DFT results

At the r2SCAN with half a core hole level, an O atom (neighbours Ga at 1.91 Å (which has 4 O), Zn at 1.96 Å (4 O), In at 2.24 Å (6 O), In at 2.33 Å (6 O); 2.3 Å from the defect) at an O vacancy (charge +2; the missing O was bonded to 1 In and 2 Ga; nearest metals In at 2.0 Å, Ga at 2.6 Å, Ga at 2.7 Å, Zn at 3.1 Å and Zn at 3.3 Å) in amorphous In-Ga-Zn-O (In:Ga:Zn = 2:1:1) (1 eV broadening, energy scale calibrated to ZnO's measured peak) (remark: such values missed their lab check; a learned potential made the glass) shows a photon energy of the 5th of 5 absorption maxima at the oxygen K edge of 545.5 eV.
At the r2SCAN with half a core hole level, an O atom (of a hydroxyl; neighbours Ga at 1.87 Å (which has 4 O), Ga at 1.98 Å (5 O); H at 0.967 Å; 0.97 Å from the defect) at interstitial H (charge +1; as a hydroxyl; nearest metals Ga at 2.4 Å, Ga at 2.4 Å, Ga at 2.8 Å, Ga at 3.0 Å and Ga at 3.3 Å) in am-Ga₂O₃ (1 eV broadening, energy scale calibrated to ZnO's measured peak) (remark: such values missed their lab check; a learned potential made the glass) shows a photon energy of the 5th of 5 absorption maxima at the oxygen K edge of 547.0 eV.
According to LAK with a full core hole on r2SCAN geometries, an O atom (neighbours Ga at 1.86 Å (which has 5 O), In at 2.09 Å (5 O), In at 2.10 Å (5 O)) in amorphous oxide of In and Ga in the atomic ratio 1:2 (defect-free, quenched sample 3, 1 eV broadening, energy scale calibrated to ZnO's measured peak) (remark: such values missed their lab check; a learned potential made the glass) has a photon energy of the 5th of 5 absorption maxima at the oxygen K edge of 546.5 eV.
According to LAK with a full core hole on r2SCAN geometries, an O atom (neighbours Ga at 1.93 Å (which has 5 O), Zn at 2.08 Å (5 O), In at 2.18 Å (6 O), In at 2.34 Å (6 O)) in amorphous In-Ga-Zn-O (In:Ga:Zn = 3:1:1) (defect-free, quenched sample 7, 1 eV broadening, energy scale calibrated to ZnO's measured peak) (remark: such values missed their lab check; a learned potential made the glass) has a photon energy of the 5th of 5 absorption maxima at the oxygen K edge of 545.4 eV.
According to LAK with a full core hole on r2SCAN geometries, an O atom (neighbours Zn at 1.93 Å (which has 4 O), Zn at 2.11 Å (4 O), In at 2.18 Å (5 O), In at 2.33 Å (5 O); 2.49 Å from the defect) at an O vacancy (charge +2; the missing O was bonded to 1 In and 3 Zn; nearest metals Zn at 2.2 Å, In at 2.3 Å, Zn at 2.5 Å, Zn at 2.5 Å and Zn at 3.4 Å) in amorphous In-Ga-Zn oxide (In:Ga:Zn = 3:1:2) (1 eV broadening, energy scale calibrated to ZnO's measured peak) (remark: such values missed their lab check; a learned potential made the glass) has a photon energy of the 5th of 5 absorption maxima at the oxygen K edge of 545.5 eV.